First-principles data

Q: What does r2SCAN give for Ca2Zn2Ge3 (Cmcm, no. 63)?
A: The mean Bader basin volume V_Bader of Ca is 14.2 Å3, the mean Bader basin volume V_Bader of Zn is 16.6 Å3 and the mean Bader basin volume V_Bader of Ge is 26.7 Å3.